Within r²SCAN, the rhombohedral In$_4$CdSb$_4$S(11$\bar{2}$0) surface (R3m) (6.8 Å film) is found to have a mean nearest-neighbour distance of 2.724 Å, a height difference between the highest and lowest nuclei in the film of 5.253 Å and a smallest interatomic separation of 2.443 Å.
Within MACE-MPA-0 (machine-learned potential), the point defect Li$_{\mathrm{Cu}}$ in trigonal CuAg$_5$ (P$\bar{3}$m1) (1 in 4) is found to have a substitution energy of -0.81 eV.
The point defect Fe$_{\mathrm{Mn}}$ in hexagonal Sn$_6$Mn$_6$Y (P6/mmm) (1 in 18) was studied in r²SCAN, where its unit-cell edge length a equals 5.662 Å, its lattice constant c equals 9.163 Å, its mean distance between the dopant and its 10 nearest neighbours equals 2.802 Å and its relative change in volume per atom equals -0.892 %.
Within GGA-PBEsol, the (100) surface of PbSbO2I (Cmcm) (5.7 Å film) is found to have an E$_{vac}$ − E$_{VBM}$ of 6.18 eV.
the hexagonal SnAuBa(11$\bar{2}$0) surface (P$\bar{6}$m2) (4.9 Å film) was studied in SG4, where its WF equals 3.22 eV.
Within r²SCAN, the tetragonal SnAu$_2$(1 0 1) surface (I4/mmm) (17.0 Å film) is found to have a surface energy per unit area of 0.58 J/m2.
The point defect Pb$_{\mathrm{Tl}}$ (site 1 of 2) in tetragonal Tl$_6$SBr$_4$ (P4/mnc) (1 in 24) was studied in r2SCAN+rVV10 (remark: doubtful), where its cell spin magnetic moment equals 0.500 μB and its largest local spin magnetic moment μ$_{spin}$ equals 0.038 μB.
the monoclinic NiZr$_2$S$_4$(0 1 0) surface (Cm) (3.6 Å film) was studied in r2SCAN+rVV10, where its surface energy per unit area equals 0.89 J/m2.